{"compound": "La₂Ir₄GaSi₃", "space_group": "C222", "system": "Ca_La center, 1-in-6 replacement", "method": "MACE-MPA-0 (machine-learned potential)", "ΔE_sub [eV]": 0.65}
{"compound": "Sr₃PdP₄", "space_group": "Immm", "system": "Ca_Sr center (8-fold site), 1-in-12 replacement", "method": "optB88-vdW", "remark": "doubtful: it includes the strain energy of another functional's geometry", "ΔE_sub [eV]": 0.26}